{"compound": "Si dangling-bond defect of the N_2O≡Si type near the interface of Si2N2O on Si(001)", "system": "3.5 Å into the amorphous Si2N2O from interface 1, total charge 0, reaction: Si-H + HF → Si-F + H2", "method": "r²SCAN + transition-state theory with a kT/h prefactor", "remark": "one path at one site in one model; the products have a lower arrangement; not checked against measurements", "log10 of the zero-point-corrected reverse rate per second (at 125 °C)": -10.0, "log10 of the zero-point-corrected reverse rate per second (at 400 °C)": -0.4}
{"compound": "unsaturated bond on three-coordinate Si (nearest neighbors Ge, O and Si) near the boundary between SiO2 and the (001) face of Si0.5Ge0.5 strained to the lattice parameter of Si", "system": "0.7 Å into the Si0.5Ge0.5 from interface 2, total charge +1, reaction: Si-H → bare Si + H in a nearby bond", "method": "HSE06 + transition-state theory with a kT/h prefactor", "remark": "one path at one site in one model; the products have a lower arrangement; this method missed its lab check", "log10 of the zero-point-corrected reverse rate per second (at 125 °C)": 10.7, "log10 of the zero-point-corrected reverse rate per second (at 400 °C)": 11.8}
{"compound": "oxygen vacancy (V_O) close to the interface between amorphous HfO2 and amorphous In2O3", "system": "2.6 Å into the amorphous In2O3 from interface 2, total charge 0, reaction: the O vacancy + H2 → 2 H on its cations", "method": "HISS + transition-state theory with a kT/h prefactor", "remark": "one path at one site in one model; may include a change elsewhere in the stack; not checked against measurements", "log10 of the zero-point-corrected reverse rate per second (at 125 °C)": -5.6, "log10 of the zero-point-corrected reverse rate per second (at 400 °C)": 2.2}
{"compound": "N dangling bond (backed by two Ga and one Al) near the interface of SiO2 on the polar faces of Al0.25Ga0.75N", "system": "0.8 Å into the Al0.25Ga0.75N from interface 2, the N face, (000-1), of Al0.25Ga0.75N against SiO2, total charge 0, reaction: N• + H2 → N-H + H", "method": "HSE06 + transition-state theory with a kT/h prefactor", "remark": "one path at one site in one model; not checked against measurements", "log10 of the zero-point-corrected reverse rate per second (at 125 °C)": 3.7, "log10 of the zero-point-corrected reverse rate per second (at 400 °C)": 7.7}